First-principles data

compound; symmetry; functional; result
Na4NiTeO6; P-1, #2; r²SCAN+U; "one-dimensional rms displacement of Na atoms at 0 K 0.063 angstrom; one-dimensional rms displacement of Ni atoms at 0 K 0.039 angstrom; one-dimensional rms displacement of Te atoms at 0 K 0.029 angstrom; one-dimensional rms displacement of O atoms at 0 K 0.054 angstrom"
Cu6TiMoSe8; P-42m; r²SCAN; "one-dimensional rms displacement of Cu atoms at 0 K 0.050 angstrom; one-dimensional rms displacement of Ti atoms at 0 K 0.041 angstrom; one-dimensional rms displacement of Mo atoms at 0 K 0.034 angstrom; one-dimensional rms displacement of Se atoms at 0 K 0.043 angstrom"
Na2TiCl4; Pbam, #55; r²SCAN+U; "one-dimensional rms displacement of Na atoms at 0 K 0.078 angstrom; one-dimensional rms displacement of Ti atoms at 0 K 0.051 angstrom; one-dimensional rms displacement of Cl atoms at 0 K 0.061 angstrom"
AgCr2Te4; Fd-3m; r²SCAN+rVV10; "one-dimensional rms displacement of Ag atoms at 0 K 0.044 angstrom; one-dimensional rms displacement of Cr atoms at 0 K 0.045 angstrom; one-dimensional rms displacement of Te atoms at 0 K 0.039 angstrom"